Calculated properties

- TiMoS2Te2 in P-6m2, Sc substituting for Mo, 1 in 4: rev-vdW-DF2 substitutional energy -1.39 eV
- HfNiSi2 in P4/nmm, cobalt atom occupying a nickel lattice site, 1 of 8 replaced: r²SCAN substitutional energy 0.08 eV
- A15 Nb3In, scandium atom occupying a niobium lattice site, 1 of 24 replaced: GGA-PBEsol substitutional energy -0.32 eV
- In2S3 in R-3c, Ag substituting for In, 1 in 16: SevenNet-0 (machine-learned potential) substitutional energy 1.76 eV
- RuAl2 in I4/mmm, rhodium atom occupying an aluminum lattice site, 1 of 18 replaced: WC (remark: doubtful: it includes the strain energy of another functional's geometry) substitutional energy 0.55 eV
- SiTe2, aluminum atom occupying a silicon lattice site in a sheet, 1 of 8 replaced: BLYP (remark: doubtful: it includes the strain energy of another functional's geometry) substitutional energy -0.75 eV
- CuAl6 in I4/mmm, silver atom occupying a copper lattice site, 1 of 5 replaced: r²SCAN substitutional energy 0.61 eV
- scrutinyite (PbO2), antimony atom occupying a lead lattice site, 1 of 8 replaced: HSE (remark: doubtful: it includes the strain energy of another functional's geometry) substitutional energy -2.73 eV
- BaWO4 in P21/m, S substituting for O (site 2 of 3), 1 in 16: GGA-PBEsol substitutional energy 2.68 eV
- Ir3Si in I4/mcm, hafnium atom occupying an iridium lattice site (13-fold site), 1 of 24 replaced: GGA-PBEsol substitutional energy -1.27 eV
- D019 WCo3 in P6_3/mmc, gold atom occupying a cobalt lattice site, 1 of 18 replaced: MACE-MPA-0 (machine-learned potential) substitutional energy 1.53 eV
- Y2Zn4GaAl3 in P-4m2, cadmium atom occupying a gallium lattice site, 1 of 4 replaced: MACE-MPA-0 (machine-learned potential) substitutional energy 0.46 eV
- BaSi2 in P4_332, thallium atom occupying a silicon lattice site, 1 of 32 replaced: GGA-PBEsol (remark: doubtful) substitutional energy 0.87 eV
- GeSi2C3 in Cm, antimony atom occupying a silicon lattice site (3-fold site), 1 of 12 replaced: HSE (remark: doubtful: it includes the strain energy of another functional's geometry) substitutional energy 3.77 eV
- HgZnTe2 in I-42d, bismuth atom occupying a tellurium lattice site, 1 of 16 replaced: vdW-DF-cx substitutional energy 1.33 eV
- Ba2LaNbO6 in C2/m, Ca substituting for Ba, 1 in 6: r²SCAN substitutional energy 0.47 eV
- Ti5S4 in I4/m, Se substituting for S, 1 in 12: SOGGA (remark: doubtful: it includes the strain energy of another functional's geometry) substitutional energy 0.63 eV
- Ti3Pd4Ag in Pmma, zinc atom occupying a palladium lattice site (site 2 of 2), 1 of 16 replaced: PET-OMat-S (machine-learned potential) substitutional energy 0.71 eV
- MgO8Cl2 in P2_1/c, fluorine atom occupying an oxygen lattice site (site 4 of 4), 1 of 32 replaced: GGA-PBEsol substitutional energy -0.35 eV
- Pb7Se2Te5 in P-1, antimony atom occupying a lead lattice site (site 1 of 4), 1 of 14 replaced: r²SCAN substitutional energy 1.72 eV
- 4H-Ge in P63/mmc, Ir substituting for Ge (site 2 of 2), 1 in 32: optB88-vdW (remark: doubtful: it includes the strain energy of another functional's geometry) substitutional energy 0.95 eV
- Bi2Ge3O9 in P6_3/m, titanium atom occupying a germanium lattice site, 1 of 6 replaced: r2SCAN+rVV10 substitutional energy -4.08 eV
- MnAgIn2Se4 in I-42m, antimony atom occupying a selenium lattice site, 1 of 16 replaced: DFT-LDA (remark: doubtful: it includes the strain energy of another functional's geometry) substitutional energy 0.68 eV
- ZrSnPtS6 in P3m1, Ta substituting for Zr, 1 in 4: rVV10 substitutional energy 1.89 eV
- δ-Pd2Al3 in P-3m1, Lu substituting for Pd, 1 in 12: SOGGA substitutional energy 3.42 eV
- Zr5TaN6 in Pm, arsenic atom occupying a nitrogen lattice site (next to 1 Ta and 5 Zr), 1 of 12 replaced: OFR2 (remark: doubtful: it includes the strain energy of another functional's geometry) substitutional energy 4.98 eV
- Hf2TaS4Se2 in P-1, antimony atom occupying a selenium lattice site, 1 of 8 replaced: HSE06+D3(BJ) substitutional energy 2.53 eV
- monoclinic Ga2O3, zirconium atom occupying a gallium lattice site (4-fold site), 1 of 12 replaced: MS1 (remark: doubtful: it includes the strain energy of another functional's geometry) substitutional energy -1.76 eV
- CdHg4Te5 in I-4, arsenic atom occupying a tellurium lattice site (next to 4 Hg), 1 of 15 replaced: r²SCAN substitutional energy 1.01 eV
- Ti3InS6 in P-3m1, chlorine atom occupying a sulfur lattice site (site 1 of 3), 1 of 24 replaced: DFT-LDA (remark: doubtful: it includes the strain energy of another functional's geometry) substitutional energy -0.37 eV
- HfSnS4 in P3m1, lanthanum atom occupying a hafnium lattice site (site 1 of 2), 1 of 6 replaced: r2SCAN+rVV10 substitutional energy 0.80 eV
- WMoSe3Te in P-3m1, iodine atom occupying a tellurium lattice site, 1 of 8 replaced: r2SCAN+rVV10 substitutional energy 1.02 eV